Simulation summary

trigonal NaLi2AcP2 (space group P-3m1); PBEsol (remark: without LO-TO splitting); maximum zone-center phonon frequency (no LO-TO splitting): 379 cm^-1
hexagonal Mg3La3CoPd2 (space group P-62m); r2SCAN+rVV10; theoretical band gap: 0.0 eV
trigonal LaHfSbO6 (space group P312); MS1; electron effective mass: 0.56 m0
tetragonal Cs3O4F (space group I4/mmm), under 4 GPa pressure; r²SCAN; volume strain εV: -12.48 %
low-temperature monoclinic BaBiO3 (space group P21/c); rSCAN (remark: doubtful: it includes the strain energy of another functional's geometry); total energy with respect to the C2/m structure: 0.10 meV/atom
monoclinic In2F3 (space group C2/m); MS2; theoretical Eg^dir: 1.942 eV
TaPtNi2 (space group P4/mmm); r2SCAN+rVV10; DOS within ~0.2 eV of EF: 1.137 states/eV per atom; average band velocity magnitude at EF: 2.079 10⁵ m/s
monoclinic HfNiSi3 (space group P2/m), biaxially strained by -0.8% in the (100) plane; PBEsol+DMFT; maximum PM-phase persistent d-shell moment: 0.021 Bohr magnetons; maximum instantaneous local moment of a d shell: 0.944 Bohr magnetons; ratio of the quasiparticle effective mass to the band mass: 1.018
monoclinic SnGe4C (space group Cm); LDA; DOS within ~0.2 eV of EF: 0.099 states/eV per atom
monoclinic auric chloride (space group P21/c), biaxially strained by +1% in the (001) plane; rev-vdW-DF2; theoretical band gap: 1.0 eV
tetragonal cadmium diarsenide (space group I4122), biaxially strained by +1.6% in the (100) plane; r²SCAN; elastic strain energy: 2.130 meV/atom; half-trace of the in-plane stress tensor (compression negative): 0.904 GPa
C7H5NO5 (space group P-1); r2SCAN+rVV10; harmonic mean of the directional hole effective masses: 2.925 m0
NaLiRaSnSe4 (space group I-4), -2.4% biaxial strain in the (001) plane, other dimensions held; HSE06; lowest photon energy hν with α ≥ 10 μm⁻¹: 3.624 eV; reflectivity at 589 nm: 16.65 %; optical constant n at 589 nm: 2.378; k at 589 nm: 0.000; optical constant n at 193 nm: 2.339; k at 193 nm: 1.584
RbAsS3 (space group Immm), on the lattice of CsAsS3; M06-SX (remark: doubtful); electron effective mass: 1.70 m0
monoclinic C14H24Si2 (space group C2/m), under 1 GPa pressure; r2SCAN+rVV10 (remark: doubtful); harmonic mean of the directional hole effective masses: 2.320 m0
HfSn4S8Se2 (space group C2/m), +3% biaxial strain in the (001) plane; r2SCAN+D3(BJ); a-axis lattice constant: 23.62 Å; unit-cell edge length b: 3.786 Å; lattice parameter c: 8.372 Å; density: 4.859 g/cc; average distance from each atom to its closest neighbor: 2.589 Å; shortest Se–neighbor distance in the first coordination shell: 2.688 Å